Calculated properties

GW (G0W0@HSE06) predicts that manganese(III) fluoride in C2/c has a calculated minimum direct energy gap of 4.13 eV, a calculated fundamental gap including spin–orbit effects of 4.13 eV, an energy separation between the spin-up and spin-down valence band maxima of 3.19 eV, an abs(E_CBM↑ − E_CBM↓) of 2.44 eV, a quasiparticle renormalization factor Z at the VBM of 0.76 and a CBM quasiparticle weight Z of 0.76.